Simulation summary

N12 predicts that the (101) surface of Hf3RhCo2 [P4/mmm] (11.9 Å film) (remark: doubtful) has an electron work function of 3.58 eV.
r²SCAN+D4 predicts that a tellurium-on-antimony substitution (site 3 of 7) in triclinic In2Ga2Al3Sb7 [#1] (1 out of 14) (remark: doubtful) has a substitution energy of 0.39 eV.
r²SCAN+D3(BJ) predicts that a 2D form of rhombohedral Sb3Se4 [#166] (thickness of 2 layers) has a mean NN distance of 2.830 angstrom, a thickness excluding van der Waals radii of 22.57 angstrom and an average interlayer spacing of 12.71 angstrom.
DFT (PBEsol) gives a neutral In vacancy in Y6PdIn2 [P-62m] (27-atom cell) a N(E) within ~0.4 eV of E_F of 1.379 states/eV per atom.
AM05 gives a (010)-oriented surface of orthorhombic Hg2Zn3S2Te3 [#44] (6.4-Å-thick slab) (remark: doubtful: it includes the strain energy of another functional's geometry) an E_surf of 0.29 J m⁻².
DFT (r2SCAN) gives a phosphorus-on-germanium substitution (next to 4 Ge) in rhombohedral SnGe3 [#160] (P doping level: 4.76%) a N(E) within ~0.4 eV of E_F of 0.159 states/eV per atom.
DFT (PBEsol) predicts that a neutral Ga-on-Zr antisite (8-fold site) in Zr3Ru4Ga [P4/mmm] (32-atom cell, from the pure elements) has a defect formation energy of 0.47 eV.
mBEEF gives a platinum-on-gold substitution in hexagonal SrAu2Ga [#194] (1 out of 16) a N(E) within ~0.4 eV of E_F of 0.421 states/eV per atom.
hybrid DFT (HSE06) gives a (11-20) slab of Ba2MgAu6Al (slab thickness of about 10 Å, indexed in the ordered cell, Au atoms nearest the surface replaced with Ag) a N(E) within ~0.2 eV of E_F of 0.386 states/eV per atom.
r²SCAN+rVV10 predicts that the (101) surface of Hf4NiAl [P4/mcc] (4.1 Å film) has an electron work function of 3.83 eV.
DFT (PBEsol) gives a (110)-oriented surface of tetragonal Zr8Au [#139] (13.5-Å-thick slab) a N(E) within ~0.2 eV of E_F of 1.559 states/eV per atom.
DFT (LDA) gives tetragonal CaMg2CdTe2Se2 [#139] an E_f of -1.03 eV atom⁻¹.
hybrid DFT (HSE06) gives hexagonal CoAl3 [#194] (remark: doubtful: it includes the strain energy of another functional's geometry) an E_f of -0.31 eV atom⁻¹. Experimentally, CoAl3 (phase not stated) has a formation enthalpy of -36.4 kcal/mol (298 K).
hybrid DFT (HSE06) predicts that a neutral gallium monovacancy (site 1 of 2) in triclinic CaGa4 [#2] (25-site supercell, μ_Ga at the Ga-rich limit) (remark: doubtful: it includes the strain energy of another functional's geometry) has a defect formation energy of 0.68 eV.
hybrid DFT (HSE06) predicts that a neutral Ni vacancy in NiZnGa [P42/mmc] (24-atom cell, from the pure elements) (remark: doubtful: it includes the strain energy of another functional's geometry) has a defect formation energy of 1.48 eV.
DFT (PBEsol) gives a (11-20)-oriented surface of rhombohedral In2CoNiSb2 [#160] (6.5-Å-thick slab) a N(E) within ~0.2 eV of E_F of 0.752 states/eV per atom.
MACE-MPA-0 (machine-learned potential) predicts that orthorhombic K4Ag2Au2Se3S [#44] has a Hill shear modulus of 14.65 GPa, a Young's modulus E in the Hill approximation of 38.06 GPa, a highest Γ-point phonon frequency of the simulation cell of 228.0 1/cm, an excess enthalpy over a mechanical mixture of P-6m2 K2AgAuS2 and P-6m2 K2AgAuSe2 of -0.120 meV atom⁻¹, a Poisson's ratio ν_H in the Hill approximation of 0.299 and a polycrystalline longitudinal sound velocity of 3.172 km/s.
PET-OMat-S (machine-learned potential) predicts that rhombohedral Na4In3RhSe8 [#166] has a Hill shear modulus of 22.03 GPa, a Young's modulus E in the Hill approximation of 55.89 GPa, a C11 of 85.34 GPa, a C12 of 30.21 GPa, a C13 of 22.00 GPa and a C33 of 54.54 GPa.
DFT (PBEsol) gives rhombohedral Co2Pd3 [#166] a N(E) within ~0.4 eV of E_F of 1.217 states/eV per atom, a spin polarization P close to the Fermi level of -40.68 % and a maximum site-projected spin moment of 1.882 μB.
BEEF-vdW gives a neutral Ir vacancy (site 4 of 5) in RuIr [Cm] (30-atom cell, Ir-rich) (remark: doubtful: it includes the strain energy of another functional's geometry) a defect formation energy of 2.10 eV.
TASK gives triclinic V2AgO6 [#2] a maximum site-projected spin moment of 0.474 μB.
DFT (r2SCAN) gives a zirconium-on-titanium substitution in orthorhombic HfTi2B4 [#71] (1 out of 10) a N(E) within ~0.4 eV of E_F of 0.345 states/eV per atom.
DFT (PBEsol) gives a bromine-on-oxygen substitution (next to 4 La) in cubic La2Zr2O7 (lanthanum zirconate) [#227] (1 out of 28) a theoretical widest DOS gap near the Fermi level E_F of 3.346 eV and a theoretical ε(lowest unoccupied) − ε(highest occupied) of 0.432 eV.
hybrid DFT (HSE06) gives monoclinic Sn2SiSe3S [#8] a cell parameter a of 10.10 angstrom, a b lattice parameter of 7.814 angstrom, a lattice parameter c of 6.273 angstrom, a ρ_calc of 4.068 g/cm³, a mean NN distance of 2.346 angstrom and a lattice angle β of the conventional cell of 118.2 deg.